DFT results

## O interstitial in low-density amorphous InGaZnO₄ (4.75 g/cm³), site with a peroxide configuration at q = 0, one O bonded to two In (2.17, 2.25 Å), the other to Zn (2.09 Å) and In (2.16 Å)
DD-PBE0 results
remark: a learned potential made the glass; not checked against measurements, and a related check on crystals missed; one site in one model; includes a lasting rearrangement of the glass
transition level (0/2-) below E_c: 1.59 eV
transition level (0/2-) above E_v: 2.72 eV